{"compound": "tantalum phosphide", "space_group": "I4₁md", "system": "boron substitutional on phosphorus (B_P), substitution level 1/18", "method": "MACE-MPA-0+D3(BJ) (machine-learned potential)", "substitution energy E_sub [eV]": 1.82}
{"compound": "Ba2ZnReO6", "space_group": "Fm-3m", "system": "Sr substituting for Ba, 1 in 8", "method": "SevenNet-0 (machine-learned potential)", "substitution energy E_sub [eV]": 0.08}
{"compound": "Sc₂Sn₃Bi", "space_group": "I4₁/amd", "system": "germanium substitutional on tin (Ge_Sn) (next to 2 Bi, 6 Sc and 4 Sn), substitution level 1/12", "method": "LDA", "remark": "doubtful: it includes the strain energy of another functional's geometry", "substitution energy E_sub [eV]": 0.09}
{"compound": "La₈As₃PS₄", "space_group": "R3̄m", "system": "nitrogen substitutional on sulfur (N_S) (site 2 of 2), substitution level 1/8", "method": "PET-OMAD-S (machine-learned potential)", "substitution energy E_sub [eV]": 2.12}
{"compound": "Ti₂WAl", "space_group": "P4/mmm", "system": "gallium substitutional on aluminum (Ga_Al), substitution level 1/8", "method": "r2SCAN", "substitution energy E_sub [eV]": -0.18}
{"compound": "Cd3Hg2Se5", "space_group": "Cm", "system": "Te substituting for Se (site 3 of 5), 1 in 15", "method": "SCAN+rVV10", "remark": "doubtful: it includes the strain energy of another functional's geometry", "substitution energy E_sub [eV]": 0.42}
{"compound": "ZrPdSi", "space_group": "Pnma", "system": "Bi substituting for Zr, 1 in 8", "method": "PBEsol", "substitution energy E_sub [eV]": 3.93}
{"compound": "beta-mercuric sulfide", "space_group": "F4̄3m", "system": "vanadium substitutional on mercury, substitution level 1/27", "method": "LDA", "remark": "doubtful: it includes the strain energy of another functional's geometry", "substitution energy E_sub [eV]": -0.56}
{"compound": "CsKPb2Bi2", "space_group": "Cm", "system": "Sn substituting for Bi, 1 in 12", "method": "r²SCAN+rVV10", "remark": "doubtful: it includes the strain energy of another functional's geometry", "substitution energy E_sub [eV]": 0.39}
{"compound": "Cu₃VS₃Te", "space_group": "R3m", "system": "arsenic substitutional on tellurium (As_Te), substitution level 1/4", "method": "PET-MAD-S 1.6 (machine-learned potential)", "substitution energy E_sub [eV]": 0.71}
{"compound": "Ba₃ScZr₂O₉", "space_group": "P3̄m1", "system": "strontium substitutional on barium (Sr_Ba) (site 2 of 2), substitution level 1/6", "method": "rev-vdW-DF2", "remark": "doubtful: it includes the strain energy of another functional's geometry", "substitution energy E_sub [eV]": 0.27}
{"compound": "Mg₂Zn₂SeTe₃", "space_group": "Pm", "system": "arsenic substitutional on selenium (As_Se), substitution level 1/4", "method": "PBEsol", "substitution energy E_sub [eV]": 1.87}
{"compound": "wurtzite GaN", "space_group": "P63mc", "system": "Ti substituting for Ga, 1 in 24", "method": "PBEsol", "substitution energy E_sub [eV]": -0.39}
{"compound": "CuAlS2", "space_group": "P-4m2", "system": "O substituting for S, 1 in 32", "method": "LDA", "remark": "doubtful: it includes the strain energy of another functional's geometry", "substitution energy E_sub [eV]": -1.87}
{"compound": "KHgC2N2I", "space_group": "Cmcm", "system": "Rb substituting for K, 1 in 6", "method": "PET-MAD-S 1.6 (machine-learned potential)", "substitution energy E_sub [eV]": -0.07}
{"compound": "Sc₃Cu₄Sn₂", "space_group": "P31m", "system": "platinum substitutional on copper (Pt_Cu) (9-fold site), substitution level 1/12", "method": "vdW-DF-cx", "remark": "doubtful: it includes the strain energy of another functional's geometry", "substitution energy E_sub [eV]": -1.28}
{"compound": "gadolinium aluminate perovskite", "system": "zinc substitutional on aluminum (Zn_Al), substitution level 1/8", "method": "HSE06", "substitution energy E_sub [eV]": 7.10}
{"compound": "TiTaNb₂Co₈", "space_group": "P3m1", "system": "platinum substitutional on cobalt (Pt_Co) (site 4 of 4), substitution level 1/24", "method": "SevenNet-l3i5 (machine-learned potential)", "substitution energy E_sub [eV]": -0.51}
{"compound": "tetragonal zinc orthotitanate", "system": "silicon substitutional on zinc (Si_Zn) (6-fold site), substitution level 1/8", "method": "r²SCAN+rVV10", "substitution energy E_sub [eV]": -0.99}
{"compound": "CaScZn₄", "space_group": "F4̄3m", "system": "aluminum substitutional on zinc (Al_Zn), substitution level 1/16", "method": "r²SCAN-L", "remark": "doubtful: it includes the strain energy of another functional's geometry", "substitution energy E_sub [eV]": -0.23}
{"compound": "B5N4As", "space_group": "Imm2", "system": "Al substituting for B (next to 3 N), 1 in 25", "method": "PET-OMat-S (machine-learned potential)", "remark": "doubtful: the cell isn't fully relaxed", "substitution energy E_sub [eV]": 1.55}
{"compound": "Mo₂PtAl₉", "space_group": "R3", "system": "zinc substitutional on aluminum (Zn_Al) (site 3 of 5), substitution level 1/36", "method": "HSE06", "substitution energy E_sub [eV]": 0.59}
{"compound": "CaSnO3", "space_group": "R-3", "system": "Co substituting for Ca, 1 in 8", "method": "optB88-vdW", "remark": "doubtful: it includes the strain energy of another functional's geometry", "substitution energy E_sub [eV]": 6.01}
{"compound": "omega-phase titanium", "system": "substitutional silicon impurity (Si_Ti) (11-fold site), substitution level 1/36", "method": "PET-MAD-S 1.6 (machine-learned potential)", "substitution energy E_sub [eV]": -1.36}